CeRuSn (001) (space group C2/m), 9.6 Å thick by HSE06 hybrid DFT (remark: doubtful) -> work function φ 4.15 eV
AuCu (101) (space group I41/amd), 10.3 Å thick by HSEsol+SOC -> work function φ 4.67 eV
ZnIn2S4, Cd substituting for In (4-fold site) in a sheet, 1 in 8 by r2SCAN+rVV10 (remark: doubtful) -> work function φ 5.82 eV
LaSn (001) (space group Cmcm), 11.0 Å thick by r2SCAN meta-GGA -> work function φ 3.14 eV
AgCuSb (100) (space group I4/mmm), 8.3 Å thick by DFT (PBEsol) -> work function φ 4.43 eV
CuHf2Si4 (001) (space group Cmcm), 7.3 Å thick by HISS -> work function φ 4.32 eV
PdZn5 (010) (space group Cmmm), 17.3 Å thick by r2SCAN meta-GGA -> work function φ 4.52 eV
HfMnSb2 (10-10) (space group P-3m1), 6.9 Å thick by BLYP -> work function φ 4.23 eV